We ran PBE on ordered ZnS0.5Se0.5 (P-4m2) and found that its hole mass (harmonic mean over directions) is 0.287 m_e.
We ran mBJ on Y2In3BN6 (Cm) and found that its hole mass (harmonic mean over directions) is 1.237 m_e.